ordered LaAl<sub>0.5</sub>Ga<sub>0.5</sub>O<sub>3</sub> [#148] was studied in GGA-PBEsol, where its m<sub>e</sub>* equals 1.48 m_0.

Tl<sub>2</sub>SrPbBr<sub>6</sub> [#146] was studied in r2SCAN+rVV10, where its m<sub>e</sub>* equals 0.98 m_0.